{"compound": "Fe4Co6AlGa", "space_group": "I4/mmm", "method": "PBEsol", "remark": "doubtful: it includes the strain energy of another functional's geometry", "energy of mixing from Fe2Co3Al and Fe2Co3Ga in the P4/mmm structure [meV/atom]": -0.458}